Computed values

* InFeF6 (space group P-1), -1.5% axial strain in the [11-20] direction: PBEsol0 mean atomic volume 14.0 Å^3/atom